Cu<sub>2</sub>ZnSiSSe<sub>3</sub> in Cm by PBE0 (remark: without LO-TO splitting) => highest Γ-point phonon frequency 475 cm^-1
LiCu3TiTe4 in P-43m, +4.5% biaxial strain in the (111) plane by HSEsol+SOC (remark: without LO-TO splitting) => highest Γ-point phonon frequency 302 cm^-1
carbon tetrafluoride phase II, P = 2 GPa by rVV10 (remark: without LO-TO splitting) => highest Γ-point phonon frequency 1219 cm^-1
In<sub>6</sub>S<sub>2</sub>Se<sub>2</sub>Te<sub>5</sub> in C2/m by r2SCAN+D3(BJ) (remark: without LO-TO splitting) => highest Γ-point phonon frequency 274 cm^-1
IrIn<sub>6</sub> in P4/mmm, (110) plane strained biaxially by -1.5% by r2SCAN meta-GGA (remark: without LO-TO splitting) => highest Γ-point phonon frequency 164 cm^-1
HgCdTe2 in Cm by DFT (PBEsol) (remark: without LO-TO splitting) => highest Γ-point phonon frequency 149 cm^-1
CNaO3 in R-3c by r2SCAN meta-GGA (remark: without LO-TO splitting) => highest Γ-point phonon frequency 1447 cm^-1
Mg<sub>2</sub>RuH<sub>6</sub> in Fm-3m by DFT (PBEsol) (remark: without LO-TO splitting) => highest Γ-point phonon frequency 1989 cm^-1